DFT results

Calculations on Cd$_{3}$SrO$_{4}$ [Pm$\bar{3}$m, #221] with vdW-DF-C09 yield a calculated energy gap of 0.00 eV.
Calculations on YLaSbO$_{2}$ [I4mm, #107] with GGA-PBEsol yield a lowest ω$_{opt}$(Γ) (< 0 if imaginary) of 73.28 cm^-1.
Calculations on W$_{2}$VCN$_{2}$ [C2, #5] (at 15 GPa) with r²SCAN yield a lowest ω$_{opt}$(Γ) (< 0 if imaginary) of 233.1 cm^-1.
With GGA-PBEsol, we obtain for CdMgSSe [P4/mmm, #123] a second-order elastic constant C$_{33}$ of 132.4 GPa, a second-order elastic constant C$_{44}$ of 36.33 GPa, a Poisson's ratio (Hill) of 0.276, a longitudinal sound speed in the polycrystalline material of 5.022 km/s, a v$_{t}$ (polycrystal) of 2.795 km/s and a Debye temperature derived from elastic moduli of 340.8 K.
Calculations on hexagonal perovskite Nb$_{4}$Ba$_{5}$O$_{15}$ with PET-MAD-S 1.6+D3(BJ) (machine-learned potential) yield a lowest ω$_{opt}$(Γ) (< 0 if imaginary) of 70.71 cm^-1.
With PET-OMat-S (machine-learned potential), we obtain for NiHfSi$_{2}$ [P4/nmm, #129] a bulk modulus K of 141 GPa.
Calculations on ZnSnSe$_{2}$ [R3m, #160] (at 1 GPa) with HSE yield a calculated energy gap of 0.87 eV.
With HSE, we obtain for AlGa$_{2}$BSb$_{4}$ [P3m1, #156] (remark: doubtful: it includes the strain energy of another functional's geometry) a formation energy of 0.04 eV/atom.